Ta$_{2}$V$_{3}$Sn (P6$_{3}$/mmc), H$_{i}^{0}$, pure-element reservoirs, 36-atom supercell by BEEF-vdW (remark: doubtful: it includes the strain energy of another functional's geometry) -> ΔE$_{f}$ -0.4 eV
stage-2 LiC$_{12}$, isolated sheet, 1L nanosheet by r2SCAN+D4 -> work function Φ 3.3 eV
PtTeSe4, neutral Se vacancy (next to 2 Pt and 1 Te) in a sheet, 36-atom cell by HSEsol (remark: doubtful) -> EA 4.9 eV
Rh4CuAl3 (Pmmm), Pt substituting for Rh (next to 8 Al and 6 Rh), 1 in 16 by DFT-LDA -> mean density of states in a window of roughly ±0.4 eV centred on E$_{F}$ 0.383 states/eV per atom